Task: estimate the r2SCAN meta-GGA result for Zr substituting for Ti in ScTi2Al4 (space group I4/mmm) (1 in 8).
Answer: near-Fermi-level density of states (DOS, window half-width ≈ 0.4 eV) 0.820 states/eV per atom